Calculated properties

HSE06 on r2SCAN geometries gives an O atom (bonded to 1 Ga and 2 Zn; 2.69 Å from the defect) at an O vacancy holding one H (charge +1; as H on metal; the missing O was bonded to 1 In, 1 Ga and 1 Zn; nearest metals Ga at 1.7 Å, Zn at 2.1 Å, In at 2.3 Å, Zn at 2.8 Å and Zn at 3.0 Å) in a-InGaZnO₄ (remark: such values missed their lab check; a learned potential made the glass) a quadrupole coupling C_Q of ¹⁷O of 2.53 MHz.